Compound  Symmetry  System  Functional  Remark  Result
monoclinic SnMg4Se6  Cc  V_Mg center, Wyck. 4a, frac. coords. 0.15 0.38 0.48  r2SCAN+rVV10 with HSE06 band edges  further charges may be stable  no. of unpaired e⁻ (charge +2) 0.00; no. of unpaired e⁻ (charge +1) 1; no. of unpaired e⁻ (charge -1) 1; no. of unpaired e⁻ (charge -2) 0.00
WMoO6  Amm2  interstitial O  r2SCAN with HSE06 band edges  -  no. of unpaired e⁻ (charge +4) 0.00; no. of unpaired e⁻ (charge +3) 1; no. of unpaired e⁻ (charge +2) 0.00; no. of unpaired e⁻ (charge +1) 1; no. of unpaired e⁻ (charge 0) 0.00; no. of unpaired e⁻ (charge -2) 0.00
2H-molybdenum sulfoselenide  -  Re_Mo center  r2SCAN+rVV10 with HSE06 band edges  -  no. of unpaired e⁻ (charge +1) 0.00; no. of unpaired e⁻ (charge 0) 1; no. of unpaired e⁻ (charge -1) 0.00
orthorhombic Pt3Rb2S4  Fmmm  Pt_i center  r2SCAN+rVV10 with HSE06 band edges  -  no. of unpaired e⁻ (charge +2) 0.00; no. of unpaired e⁻ (charge +1) 1; no. of unpaired e⁻ (charge 0) 0.00
pyrochlore bismuth platinate  -  F_O center, Wyck. 8a, frac. coords. 0.12 0.12 0.12  r2SCAN with HSE06 band edges  further charges may be stable  no. of unpaired e⁻ (charge +1) 0.00; no. of unpaired e⁻ (charge 0) 1
scheelite-type ZnSrF4  -  F_i center  r2SCAN with HSE06 band edges  further charges may be stable  no. of unpaired e⁻ (charge 0) 1; no. of unpaired e⁻ (charge -1) 0.00
CuSi2P3  Cc  Cu on Si's site, site 4a at 0.01 0.25 0.5  r2SCAN with HSE06 band edges  further charges may be stable  no. of unpaired e⁻ (charge -1) 0.00; no. of unpaired e⁻ (charge -2) 1; no. of unpaired e⁻ (charge -3) 0.00
PdGeS3  C2/m  S on Ge's site  r2SCAN+rVV10 with HSE06 band edges  further charges may be stable  no. of unpaired e⁻ (charge +1) 1; no. of unpaired e⁻ (charge 0) 0.00
hexagonal Sr3SbBO3  P6_3/mmc  La_Sr center, site 2b, x/a = 0, y/b = 0, z/c = 0.25  r2SCAN with HSE06 band edges  further charges may be stable  no. of unpaired e⁻ (charge +1) 0.00; no. of unpaired e⁻ (charge 0) 1
rhombohedral ordered Ga0.25Al1.75O3  R-3  V_O center, Wyckoff position 18f (0.0, 0.16, 0.25)  r2SCAN with HSE06 band edges  further charges may be stable  no. of unpaired e⁻ (charge +2) 0.00; no. of unpaired e⁻ (charge +1) 1; no. of unpaired e⁻ (charge 0) 0.00; no. of unpaired e⁻ (charge -1) 1; no. of unpaired e⁻ (charge -2) 0.00
monoclinic BaSi7N10  Pc  La_Ba center  r2SCAN with HSE06 band edges  further charges may be stable  no. of unpaired e⁻ (charge +1) 0.00; no. of unpaired e⁻ (charge 0) 1
hexagonal cadmium(II) selenide (CdSe)  P6_3mc  Ag_Cd center, Wyckoff position 2b at (1/3, 2/3, 0.25)  r2SCAN+rVV10 with HSE06 band edges  further charges may be stable  no. of unpaired e⁻ (charge 0) 1; no. of unpaired e⁻ (charge -1) 0.00
beta-Mo2NdRbO8  -  V_Rb center  r2SCAN with HSE06 band edges  further charges may be stable  no. of unpaired e⁻ (charge 0) 1; no. of unpaired e⁻ (charge -1) 0.00
monoclinic CaGeSiO5  C2/c  V_Si center  r2SCAN with HSE06 band edges  -  no. of unpaired e⁻ (charge +3) 1; no. of unpaired e⁻ (charge +2) 0.00; no. of unpaired e⁻ (charge +1) 1; no. of unpaired e⁻ (charge -1) 1; no. of unpaired e⁻ (charge -2) 0.00; no. of unpaired e⁻ (charge -3) 1
tetragonal UNa2F8  I4/mmm  V_F center  r2SCAN with HSE06 band edges  -  no. of unpaired e⁻ (charge +1) 0.00; no. of unpaired e⁻ (charge 0) 1
orthorhombic MgCa4Si2N6  Fddd  Li_Mg center  r2SCAN with HSE06 band edges  further charges may be stable  no. of unpaired e⁻ (charge 0) 1; no. of unpaired e⁻ (charge -1) 0.00
triclinic SnTiCa2Si2O10  P-1  La_Ca center  r2SCAN with HSE06 band edges  further charges may be stable  no. of unpaired e⁻ (charge +1) 0.00; no. of unpaired e⁻ (charge 0) 1
double perovskite NbDySr2O6  -  V_O center, 4e Wyckoff site, (x, y, z) = (0.18, 0.02, 0.27)  r2SCAN with HSE06 band edges  further charges may be stable  no. of unpaired e⁻ (charge +2) 0.00; no. of unpaired e⁻ (charge +1) 1; no. of unpaired e⁻ (charge 0) 0.00
anorthite (CaAl2Si2O8)  P-1  Si on Al's site, site 2i at 0.38 0.43 0.81  r2SCAN with HSE06 band edges  -  no. of unpaired e⁻ (charge +1) 0.00; no. of unpaired e⁻ (charge 0) 1; no. of unpaired e⁻ (charge -1) 0.00
tetragonal CuSrSF  P4/nmm  V_S center  r2SCAN with HSE06 band edges  -  no. of unpaired e⁻ (charge +2) 0.00; no. of unpaired e⁻ (charge 0) 0.00; no. of unpaired e⁻ (charge -1) 1; no. of unpaired e⁻ (charge -2) 0.00
monoclinic arsenic(III) selenide (As2Se3)  C2/m  Se_As center, Wyck. 4i, x/a = 0.12, y/b = 0, z/c = 0.43  r2SCAN+rVV10 with HSE06 band edges  -  no. of unpaired e⁻ (charge +1) 0.00; no. of unpaired e⁻ (charge 0) 1; no. of unpaired e⁻ (charge -1) 0.00
monoclinic Hf3O3N2  Cm  Nb_Hf center, Wyck. 2a, frac. coords. 0.73 0 0.88  r2SCAN with HSE06 band edges  further charges may be stable  no. of unpaired e⁻ (charge +1) 0.00; no. of unpaired e⁻ (charge 0) 1; no. of unpaired e⁻ (charge -1) 2; no. of unpaired e⁻ (charge -3) 0.00
dolomite-type CaSnB2O6  -  Ca_Sn center  r2SCAN with HSE06 band edges  further charges may be stable  no. of unpaired e⁻ (charge -1) 1; no. of unpaired e⁻ (charge -2) 0.00
monoclinic AgLa3O6  P2/m  F_O center, Wyckoff position 2l (0.5, 0.25, 0.5)  r2SCAN with HSE06 band edges  further charges may be stable  no. of unpaired e⁻ (charge +1) 0.00; no. of unpaired e⁻ (charge 0) 1